{"formula": "triclinic AlInGa₄P₃As₃", "sg": "#1", "xc": "DFT-PBE", "hole conductivity effective mass (directional harmonic mean) [m_e]": 0.156, "mixing enthalpy with respect to P1 In₂Ga₄P₃As₃ and P1 Al₂Ga₄P₃As₃ [meV/atom]": 10.49}
{"formula": "trigonal Ti₃Se₄Te₂", "sg": "#164", "case": "neutral vacant selenium site (Va_Se) (site 1 of 2), pure-element reservoirs, 36-atom supercell", "xc": "PBE+D3(BJ)", "E_f [eV]": 3.10}
{"formula": "monoclinic Pb₂Ge₂S₃Te₃", "sg": "#8", "xc": "DFT (LDA)", "cell volume per atom [Å³/atom]": 25.0}
{"formula": "cubic VCoSi", "sg": "#216", "case": "(110) slab, 7.7 Å thin film", "xc": "PET-OMat-S (machine-learned potential)", "E_surf [J/m2]": 2.51}
{"formula": "monoclinic La₃LuO₆", "sg": "#8", "xc": "DFT-PBE", "mean nearest-neighbour (NN) distance of lanthanum for a coordination number of 7 [angstrom]": 2.521}
{"formula": "orthorhombic BaSrZrTiO₆", "sg": "#47", "xc": "DFT-r2SCAN", "cell volume per atom [Å³/atom]": 13.5}
{"formula": "Ti2InC", "sg": "P63/mmc", "case": "(11-20) surface, 4.7 Å film", "xc": "DFT-r2SCAN", "remark": "doubtful: it includes the strain energy of another functional's geometry", "E_surf [J/m2]": 2.30}
{"formula": "hexagonal Cs₃CuO", "sg": "#194", "xc": "PBE+D3(BJ)", "cell volume per atom [Å³/atom]": 38.9}
{"formula": "hexagonal V₃S₄", "sg": "#176", "case": "(0001) slab, 4.8 Å thin film", "xc": "DFT-r2SCAN", "E_surf [J/m2]": 0.95}
{"formula": "iridarsenite (IrAs2)", "sg": "P21/c", "xc": "HSE06@PBE", "theoretical E_g [eV]": 1.29, "experiment": "optical gap 1.0 eV (298 K, approximate)"}
{"formula": "monoclinic Hf₃TiN₂", "sg": "#9", "case": "substitutional tin on the titanium site (Sn_Ti), 1 in every 6 substituted", "xc": "DFT-PBE", "unit-cell parameter a [angstrom]": 6.390, "b [angstrom]": 10.97, "lattice parameter c [angstrom]": 6.037, "average distance from the dopant site to its 3 nearest neighbors [angstrom]": 2.515, "relative variation of the volume per atom [%]": 1.211}
{"formula": "zinc-blende MgSe", "sg": "#216", "case": "(110) slab, 4.2 Å thin film", "xc": "DFT-PBE", "E_vac − E_CBM [eV]": 3.48}
{"formula": "BaSrAl8", "sg": "C2/m", "case": "Zn substituting for Al (site 3 of 3), 1 in 24", "xc": "SevenNet-l3i5 (machine-learned potential)", "remark": "doubtful", "ΔE_sub [eV]": -0.21}
{"formula": "orthorhombic Hf₂As₂BrI", "sg": "#25", "case": "nanosheet, 2-layer", "xc": "PBE+D3(BJ)", "cleavage energy [J/m2]": 0.34}
{"formula": "wurtzite CdO", "sg": "#186", "case": "(112̄0) slab, 5.5 Å thin film", "xc": "HSEsol", "ionization potential (IP) [eV]": 6.65}
{"formula": "GeSiC", "sg": "C2/m", "case": "(010) surface, 6.9 Å film", "xc": "DFT-PBEsol", "remark": "doubtful: it includes the strain energy of another functional's geometry", "E_surf [J/m2]": 1.24}